PbCrNbO6 in P-31c by r2SCAN+U => ΔE_f -2.16 eV/atom
tetragonal Hf4CoSi in P4/mcc by r2SCAN => total magnetic moment per atom 0.00 μ_B/atom
triclinic MgNb4O10 in P1 by r2SCAN => r²SCAN energy gap without spin-orbit interaction 0.55 eV
orthorhombic La2AlSn2 in Immm by r2SCAN => lightness (L*) 78, colour parameter a* 0.00, CIE b* 1, C*_ab 1
Rb2SrInSb2 in Ibam by r2SCAN+rVV10 => DOS at the Fermi level 0.28 per eV per atom
orthorhombic CaMnAs2 in Fmm2 by r2SCAN => total magnetic moment per atom 0.00 μ_B/atom
orthorhombic ScIrPtZn in Pmmm by r2SCAN => ε″ (interband, 3 eV) 17, ε″ (interband, 5 eV) 9.2
rhombohedral Ti2Mn3Ge in R-3m by r2SCAN => nearest-neighbour spacing d(Mn–Mn) 2.45 Å, minimum Mn–Ge interatomic distance 2.50 Å, minimum Ti–Ge interatomic distance 2.88 Å